Computed values

Within HSE06 ΔSCF, an As atom (bonded to 1 As at 2.51 Å and 2 Ga at 2.52 to 2.56 Å; 0.0 Å from the defect's centre; 0.8 Å into the GaAs from the interface) at an As dangling bond (backed by two Ga) (charge +1; 0.8 Å into the GaAs from the interface) in a stack of Al$_{2}$O$_{3}$ on the As-terminated (001) face of GaAs (remark: atoms' shifts narrowly missed their lab check; one small model of the interface) is found to have a core-level As 3d binding-energy shift (relative to the mean line inside the GaAs without the defect) of 0.57 eV.